Computed values

When cubic CuLi2Sb (F-43m, no. 216) is calculated with HSEsol, the computed electronic band gap is 0.9 eV.
When rhombohedral InNaSe2 (R-3m, no. 166) is calculated with HSE06 hybrid DFT, the computed electronic band gap is 1.8 eV.
When In4S3 (Pnma) is calculated with HSE06 hybrid DFT, the computed electronic band gap is 1.8 eV.
When tetragonal FeMn8Ge7N16 (I-4, no. 82) is calculated with r2SCAN meta-GGA, the computed electronic band gap is 0.0 eV.
When orthorhombic Co2NbSc2 (Immm, no. 71) is calculated with r2SCAN meta-GGA, the computed electronic band gap is 0.0 eV.
When rhombohedral Mg2TeBr2 (R3m, no. 160) is calculated with HSE06+D3, the computed electronic band gap is 2.3 eV.
When SiS (Cmc21) is calculated with DD-RSH-CAM, the computed electronic band gap is 1.0 eV.
We ran r2SCAN meta-GGA on cubic Ga4LiGeO8 (F-43m, no. 216) and found that its computed electronic band gap is 0.0 eV.